Computed values

monoclinic Nb2Ru7Co3 (space group Pm) was studied in DFT-PBEsol, where its mean distance d_avg of the 12 nearest atoms from the Nb site equals 2.679 Å. Within DFT-r2SCAN, monoclinic RuNb3 (space group P21/m) is found to have a mean distance d_avg of the 12 nearest atoms from the Nb site of 2.939 Å.